Simulation summary

| formula | system | theory | remark | transition level above valence band of In0.5Ga0.5As (+2/+1) [eV] |
|---|---|---|---|---|
| a regular As-As bond near the interface of Al2O3 on As-terminated In0.5Ga0.5As(001) | 1.2 Å into the In0.5Ga0.5As from interface 1, the upper As-terminated (001) face of In0.5Ga0.5As against Al2O3, at a site bonded to 1 As + 1 Ga + 1 In | HISS | one site in one model; one charge is only metastable; the same calculation in HSE06 missed its lab check | -0.19 |